Calculated properties

## La16PtIr15O48 (space group P-1)
r2SCAN results
E_f: -2.22 eV per atom

## ordered Ta1.5Nb0.5Si(201) surface (space group Cmmm, #65)
PBEsol results
specific surface energy: 2.87 J/m2

## Ir2SnSb(10-10) surface (space group P-6m2, #187)
r2SCAN results
specific surface energy: 1.25 J/m2

## PaBO4 (space group I41/amd, #141)
r2SCAN results
E_f: -3.29 eV per atom

## Y7Pd3(0001) surface (space group P63mc, #186)
r2SCAN results
specific surface energy: 1.14 J/m2

## Zr2SnO2 (space group I4/mmm, #139)
r2SCAN results
shear modulus μ: 45 GPa
modulus of elasticity: 122 GPa

## Fe4Ni5Al10 (space group I4/m, #87)
r2SCAN, harmonic results
lowest zone-center optical phonon frequency from r2SCAN (imaginary modes shown as negative): 161 cm-1
highest optical phonon frequency at the Gamma point calculated with r2SCAN without LO/TO splitting: 393 cm-1
lowest cell-doubling phonon frequency (r2SCAN, negative if imaginary): 95 cm-1
frequency of the most unstable phonon mode from r2SCAN (negative, or 0 if all modes are stable): 0 cm-1
highest lattice vibrational frequency from the r2SCAN meta-GGA: 393 cm-1
avg. phonon freq. (DFT, r2SCAN): 259 cm-1

## RhIn2 (space group Fddd, #70)
r2SCAN results
bulk modulus B: 106 GPa

## ZrCu2As2 (space group P63/mmc)
r2SCAN+rVV10 results
E_f: -0.52 eV per atom

## magnesium orthoborate (space group R-3, #148)
HSE06 results
E_f: -2.72 eV per atom

## Sn3Ge19Si4 (space group C2, #5)
the study of doping limits (r2SCAN+rVV10, against HSE06's band edges) results
upper limit of the Fermi level under n-type doping, measured down from the CBM: -0.31 eV

## CaPd2As2 (space group I4/mmm)
r2SCAN results
volume per atom: 18.9 Å³ per atom